First-principles data

Within PBEsol+DMFT, TaTiNb5V5 [P2/m] is found to have a largest lasting moment of a d shell in the paramagnet of 0.614 μB, a largest instantaneous moment of a d shell of 2.021 μB and a mass enhancement of the quasiparticles of 1.341. Within GGA-PBEsol, a neutral Mg vacancy (14-fold site) in Mg3AgIn [Pm-3m] (30-atom cell) is found to have a density of states within about 0.4 eV of the Fermi level of 0.345 states/eV per atom.